| Compound | Symmetry | System | Method | Remark | Result |
|---|---|---|---|---|---|
| Ta6WMo | I4/mmm | W_Mo^{×}, 32-atom cell | r²SCAN | - | density of states within about 0.4 eV of the Fermi energy 1.042 states/eV per atom |
| Co3Pt | I4/mmm | (100) surface, 9.0 Å film | HSE06 | doubtful: the cells may be in different spin or electronic states, so their differences needn't come from the stated change | work function Φ 4.43 eV |
| La2Pd2O5 | P42/m | Ag_Pd, 1 in 8 | r²SCAN | doubtful | calculated largest gap near EF 0.589 eV |
| V4AuAlC2 | P-6m2 | (11-20) surface, 4.3 Å film | LDA | - | work function Φ 4.52 eV |